Simulation summary

Calculations on rhombohedral In3Te2Se2 [R-3m] with r2SCAN+rVV10 yield a calculated density of 6.44 g/cm3, an energy relative to competing phases of 37 meV/atom, an E_coh of 3.12 eV atom⁻¹ and an electronic DOS g(E_F) of 0.18 per eV per atom.
Calculations on BaRu2AsP [P4/mmm] with r2SCAN meta-GGA yield a calculated density of 7.14 g/cm3, an E_coh of 5.12 eV atom⁻¹ and an electronic DOS g(E_F) of 0.34 per eV per atom.
Calculations on NiCuZn [P4mm] with r2SCAN meta-GGA yield a calculated density of 8.96 g/cm3, an energy relative to competing phases of 40 meV/atom, an E_coh of 3.47 eV atom⁻¹ and an electronic DOS g(E_F) of 0.31 per eV per atom.
Calculations on rhombohedral Li2PbMoO6 [R3] with r2SCAN+rVV10 yield a calculated density of 6.37 g/cm3, an energy relative to competing phases of 82 meV/atom and an E_coh of 4.80 eV atom⁻¹.
Calculations on orthorhombic CuFe2S6 [Pmn2_1] with r2SCAN+rVV10 yield a calculated density of 4.75 g/cm3, an energy relative to competing phases of 39 meV/atom, an E_coh of 4.02 eV atom⁻¹ and an electronic DOS g(E_F) of 0.18 per eV per atom.
Calculations on rhombohedral Mg2Zr5C4N2 [R-3m] with r2SCAN meta-GGA yield a calculated density of 5.50 g/cm3, an E_coh of 6.61 eV atom⁻¹ and an electronic DOS g(E_F) of 0.115 per eV per atom.
With r2SCAN+rVV10, we obtain for tetragonal CsRh2P2 [I4/mmm] a calculated density of 6.09 g/cm3, an energy relative to competing phases of -110 meV/atom, an E_coh of 4.77 eV atom⁻¹ and an electronic DOS g(E_F) of 0.26 per eV per atom.
With r2SCAN+rVV10, we obtain for BiIO6 [R-3] a calculated density of 7.29 g/cm3 and an E_coh of 3.11 eV atom⁻¹.
With r2SCAN meta-GGA, we obtain for rhombohedral SrTiO3 [R3c] a calculated density of 5.10 g/cm3, an energy relative to competing phases of -47 meV/atom and an E_coh of 6.45 eV atom⁻¹. In experiments on SrTiO3 (perovskite, cubic, Pm-3m), the density is 5.116 g/cm³ (298 K, X-ray).
Calculations on cubic Li2PtAs [F-43m] with r2SCAN+rVV10 yield a calculated density of 8.72 g/cm3, an E_coh of 3.79 eV atom⁻¹ and an electronic DOS g(E_F) of 0.323 per eV per atom.
With rev-vdW-DF2, we obtain for orthorhombic SrMgH4 [Cmc2_1] a calculated density of 2.60 g/cm3.
Calculations on NaTh4Ni4 [Pmmn] with r2SCAN+rVV10 yield a calculated density of 9.56 g/cm3, an energy relative to competing phases of 57 meV/atom, an E_coh of 5.41 eV atom⁻¹ and an electronic DOS g(E_F) of 0.84 per eV per atom.